crystal & symmetry & system & method & remark & result \\
\hline
Ru(acac)3 adsorbed on H-precovered Ru(0001) (5.0 H/nm²) & - & 1.59 nm² cell, acac: acetylacetonate & optB88-vdW//rev-vdW-DF2 & the same calculation in rev-vdW-DF2 missed its lab check on clean surfaces; the search may have missed a lower arrangement of the layer & adsorption energy, with more negative values meaning stronger binding -2.89 eV; change in E$_{ads}$ with respect to the pristine surface (positive = less strongly bound) 0.18 eV \\
O/Cu(110) with 5.6 O atoms nm⁻² adsorbed on the originally clean surface & - & reaction H2O(g) → O(surface) + H2(g), 0.72 nm² surface cell & rev-vdW-DF2//r2SCAN+rVV10 & r2SCAN+rVV10 missed its lab check; a rebuilt layer, which a real surface needn't reach & cumulative average reaction energy up to this coverage, starting from zero 0.47 eV \\
amorphous In-Zn oxide (In:Zn = 1:1) & - & In atom (bonded to 5 O; 2.87 Å from the defect) at interstitial H (charge -1; as H on metal; nearest metals In at 2.0 Å, In at 2.0 Å, Zn at 2.8 Å, In at 2.9 Å and In at 3.8 Å) & r²SCAN & not checked against measurements; a learned potential made the glass; usually not the lowest form at this charge; without the cell's charged background, about 0.2 eV higher per unit of positive charge; with the core hole its sign may differ & initial-state ΔBE(In 1s) vs. the In mean in the defect-free film 0.05 eV; initial-state chemical shift of the In 1s XPS binding energy from the same atom's defect-free value 0.12 eV \\
Zn-Ti co-doped wurtzite GaN with 8.33% Zn and 8.33% Ti on the cation sites & - & zero pressure, one Ga$_{40}$Zn$_{4}$Ti$_{4}$N$_{48}$ SQS & r2SCAN+rVV10 & - & crystal volume per cation-sublattice site 22.88 Å³; ratio of the c to the a lattice parameter 1.619; ⟨u⟩ 0.3782 \\
gaseous MgBr2 & - & name: magnesium dibromide & ωB97X-D3(BJ) & - & Mg(center)–Br(ligand) distance 2.312 Å; angle between two Mg–Br bonds 180 deg \\
an isolated pair of neutral Ca and Mo atoms & - & lowest electronic state found, relative to the separate atoms & scalar-relativistic ωB97M-V & not checked against measurements & energy relative to the separated atoms at R = 0.25 Å 8892.3 eV; energy relative to the separated atoms at R = 0.3 Å 5895.7 eV; energy relative to the separated atoms at R = 0.35 Å 4061.3 eV; energy relative to the separated atoms at R = 0.4 Å 2807.5 eV; energy relative to the separated atoms at R = 0.45 Å 2010.7 eV; energy relative to the separated atoms at R = 0.5 Å 1483.4 eV \\
diamond (carbon) & - & point defect F$_{\mathrm{C}}$, overall spin moment 2 μB when the defect charge is -1, 1 μB when it is -2 & DD-r2SCAN & such values missed their lab check & vertical emission energy for radiative capture of an electron by the defect in charge state -1 0.14 eV; Franck-Condon photoionization energy for electron release from charge -2 0.40 eV; classical (Franck-Condon) emission energy for radiative hole capture at charge -2 5.18 eV; vertical hole photoionization energy of the defect in charge state -1 5.45 eV \\
Sc(CH3)Cp2 adsorbed on Al/Sc-terminated Al3Sc(111) & - & - & r2SCAN+rVV10//rev-vdW-DF2 & the same calculation in rev-vdW-DF2 missed its lab check; some starts fell apart, so it may be short-lived & E$_{f}$ [reference phases: Sc(s), CH$_{4}$(g), H$_{2}$(g)] 9.76 eV \\
gas-phase dissociative ionization e⁻ + SiMeI → SiI + CH3⁺ + 2 e⁻ & - & - & PBE0-D3(BJ)//ωB97X-D3(BJ) & not checked against measurements & minimum energy thermochemically required for the reaction at 0 K 12.93 eV \\
amorphous Si3N4 with 4.3 NH2 and 4.3 NH per nm² & - & reaction PhCOOH → C7H5O2* + H* (by O-H scission, opening one of the surface's Si-N bonds; PhCOOH = benzoic acid), 1.16 nm² cell & rev-vdW-DF2//r2SCAN+rVV10 & r2SCAN+rVV10 missed its lab check on barriers; its edge-sharing tetrahedra may be unusually reactive; one patch of a glass that a learned potential made; the saddle covers only part of the step; the slab has a lower form & barrier height measured from the adsorbed state 0.47 eV; transition-state level, with the zero of energy at the separated reactants -0.62 eV \\
Ni_4/θ-TaN(0001) with 1 ML NH occupying the next N sites & - & not reacted with the substrate & PBEsol & the same calculation in r2SCAN+rVV10 missed its lab check; a lower flat form between the capping groups may have been missed; rests on an intact structure that is metastable against reacting with the surface; the flat form may be barely stable, or a saddle; an idealized termination & energy of the heaped or upright form less the flat-lying form -4.21 eV \\
2H-phase WS$_{2}$ (P63/mmc) with 6.25% substitution of P for S (dopant density 2.3×10²¹ cm⁻³) & - & layered bulk crystal, periodic neutral dopants, pristine r2SCAN+rVV10 cell, no SOC & LAK on r2SCAN+rVV10 geometries & the same calculation in HSE06 missed its lab check & optical (conductivity) effective mass of holes in the c direction (undoped host, RBA, same carrier density) 1.09 mₑ; conductivity effective mass perpendicular to c for the undoped host with rigid bands at the same hole concentration 0.764 mₑ \\
gaseous Ru(CO)4(thf) & - & thf: tetrahydrofuran & PBE0-D3(BJ) & - & dipole moment μ 6.05 D; ε$_{HOMO}$ -6.16 eV; theoretical HOMO-LUMO separation 4.39 eV; zero-point vibrational energy (ZPVE) 399.0 kJ mol⁻¹; entropy at 298 K and standard pressure 538 J/(mol K); strongest IR band position (harmonic) 2052 1/cm \\
reaction NiHF(g) → NiH(g) + F(g) & - & - & r2SCAN-D4//ωB97X-D3(BJ) & not checked against measurements & ΔE$_{diss}$(0 K) 4.55 eV \\
aqueous cleavage of the Si-Si bond of Si(OH)-Si under the dimer of a nine-atom cage cut from Si(100) and capped with H (a cluster model of silicon) by HF & - & with 3 extra explicit water molecules and 1 M etchant, via an associative route & ωB97M-V/SMD//B3LYP-D4 & this method missed its lab check & E$_{el}$(product complex) − E$_{el}$(separated reactants) -134.3 kJ mol⁻¹ \\
gaseous Y(SiH3)Cl2 & - & name: dichloro(silyl)yttrium & ωB97M-V//ωB97X-D3(BJ) & - & root-mean-square (RMS) radius of the orbital from which the electron is removed in vertical ionization 1.7 Å \\
InGaZnO$_{4}$ in the amorphous phase & - & O atom (bonded to 2 In and 1 Zn; 2.77 Å from the defect) at interstitial H (charge -1; as H on metal; nearest metals Zn at 1.7 Å, Zn at 1.7 Å, In at 2.6 Å, Ga at 3.3 Å and Zn at 3.3 Å) & r²SCAN & such values missed their lab check; a learned potential made the glass; usually not the lowest form at this charge & nuclear quadrupole coupling constant C_Q of ¹⁷O 4.96 MHz; asymmetry parameter η of the electric field gradient tensor 0.54 \\
CCN(a) → C2(a) + N(a) on the (110) face of CsCl-prototype RuSi terminated by both Ru and Si & - & - & optB88-vdW//rev-vdW-DF2 & the same calculation in rev-vdW-DF2 missed its lab check; a much lower path may exist & E$_{a}$ from the adsorbed reactant 2.09 eV \\
gas-phase reaction Ge(SH)4 → Ge(SH)3 + SH & - & - & CCSD(T)//PBE0-D3(BJ) & not checked against measurements & bond dissociation enthalpy, ΔH_298 302.2 kJ mol⁻¹ \\
initially bare TiN(100), after adsorbing 22.4 H per nm² & - & 0.71 nm² cell & rev-vdW-DF2//r2SCAN+rVV10 & a rebuilt layer, which a real surface needn't reach & E$_{vac}$ − E$_{F}$ 2.79 eV; ΔWF vs. unmodified surface -0.40 eV \\
hydrogen-covered silicon (110) surface & - & reaction SiH3(g) + H* → SiH4(g) (abstraction by a radical) at a surface Si atom, 1.25 nm² surface cell & HSE06-D3(BJ)//r2SCAN+rVV10 with a CCSD(T) cluster correction & not checked against measurements & ΔE$_{rxn}$ from the separated reactants to the separated products -0.55 eV; E(adsorbed products) − E(separated reactants), before desorption -0.74 eV; energy cost of desorbing the gaseous product from the surface 0.19 eV \\
one Au atom on free-standing graphene with a divacancy & - & at the transition state for passing through & r2SCAN+rVV10 & the spin state depends on the k-mesh & Hirshfeld atomic spin moment, Au 0.07 μ_B; net spin moment 1 μ_B \\
SiF$_{2}$I$_{2}$ adspecies on the Si termination of NbSi$_{2}$(10$\bar{1}$2) & - & - & rev-vdW-DF2 & - & change in zero-point vibrational energy (ZPVE) upon adsorption 0.01 eV; net charge of the adsorbed species by Bader analysis -0.04 e; change in work function due to adsorption of one adsorbate per 1.53 nm² -0.19 eV; harmonic ν$_{max}$ of the adsorbate 911 1/cm \\
amorphous HfO$_{2}$ film surface with an areal OH density of 6.7/nm² & - & reaction [C4H11O3P]* + Ru(tmm)(CO)3 → [C4H11O3P]Ru(tmm)(CO)2* + CO (Ru(tmm)(CO)3 = tricarbonyl(trimethylenemethane)ruthenium) at a full inhibitor layer of butylphosphonic acid (bound by BuPO3H2 + OH* → PC4H10O3* + H2O; 3.3 per nm²), 1.19 nm² supercell & ωB97M-V//r2SCAN+rVV10 & not checked against measurements; one patch of a glass that a learned potential made & transition-state level, with the zero of energy at the separated reactants 1.54 eV; barrier height measured from the adsorbed state 2.18 eV; energy change of reaction from isolated reactants to adsorbed products 1.04 eV; ΔE$_{rxn}$ (separated reactants → separated products) 1.19 eV \\
organosilicate glass (SiCOH) with two methyl groups to three Si (modelled as Si27C18O45H54) & - & reaction Si-O + H2O → Si-OH + H-O of one molecule with one Si-O bond, at one 1.64 Å bond picked for a low product, with the attacked Si bonded to 3 O and 1 C, and the leaving O to 2 Si at an angle of 140° to the bond & rev-vdW-DF2 on r2SCAN+rVV10 geometries & barely checked against measurements; the glass is a bond-switching model; probably about 0.2 eV too low, to judge by coupled cluster on molecules & energy of the activated complex relative to the free gas and the bare glass 1.26 eV; activation energy relative to the molecule's lowest-energy state next to the bond 1.57 eV \\
gaseous tetrakis(tert-butoxo)titanium (Ti(OtBu)4) & - & O atom (bonded to C and Ti; one of 4 alike), molecule in vacuo & r2SCAN+rVV10 & - & internuclear distance of the oxygen-carbon bond 1.42 Å; internuclear distance of the oxygen-titanium bond 1.80 Å \\
elementary step CCCC* + * → CCC* + C* on Rh(111) & - & - & r2SCAN+rVV10//rev-vdW-DF2 & the same calculation in rev-vdW-DF2 missed its lab check; the slab's lower magnetic state isn't used & E$_{a}$ from the adsorbed reactant 1.19 eV \\
(10$\bar{1}$0) face of AlN whose topmost Al atoms each carry one NH$_{2}$ and whose topmost N atoms each carry one H & - & gain peak (mostly the symmetric N-H stretch of weakly hydrogen-bonded NH2 bonded to Al; the higher in wavenumber of 2 such) in the infrared difference spectrum (after less before, reacting groups only, field normal to the surface, 20 cm-1 line width) of the step N-H* + MoO2Cl2 → N-MoO2Cl* + HCl, cell area 0.9 nm² & r2SCAN+rVV10 & the product may have lower forms & ω$_{harm}$ 3470 1/cm \\
dysprosium oxide & Ia$\bar{3}$ & point defect Al$_{\mathrm{i}}$ & r²SCAN & this charge state isn't settled & d$_{min}$(Al–O), q = +2 1.74 Å; d$_{min}$(Al–O), q = 0 1.87 Å; d$_{min}$(Al–O), q = -1 1.82 Å \\
2H-MoS2 & P63/mmc & Ag on Mo's site & HSE06 & less sure for a partly filled d or f shell & acceptor level (0/1-) above E$_{v}$ 0.54 eV; acceptor level (0/1-) below E$_{c}$ 0.91 eV; double acceptor level (1-/2-) above E$_{v}$ 1.15 eV; double acceptor level (1-/2-) below E$_{c}$ 0.30 eV \\
LaNiBN & P4/nmm & r2SCAN-relaxed structure & r2SCAN + Boltzmann transport with a constant mean free path & this method missed its lab check & ordinary low-field Hall coefficient R$_{H}$ for B ∥ a at 295 K (negative for electrons) -2.99 ×10⁻¹⁰ m³/C; ordinary part of the weak-field Hall coefficient at 295 K for H//c (R$_{H}$ < 0 if electron-like) -0.077 ×10⁻¹⁰ m³/C; direction-averaged initial slope dρ_H/dB of the ordinary Hall resistivity at 295 K (negative if electron-like) -2.02 ×10⁻¹⁰ m³/C \\
freestanding (011)-oriented ZrO$_{2}$ thin film 7 cation layers thick, cut from the ferroelectric orthorhombic Pca2_1 phase & - & polar axis along c, clean surfaces & r2SCAN+rVV10 & not checked against measurements; it may have no barrier to the lower form; only metastable; the k-mesh can miss a band edge & electron affinity χ of the positively poled surface, referenced to the bulk conduction band minimum 1.04 eV; electron affinity of the P− face measured from the bulk E$_{C}$ 2.67 eV \\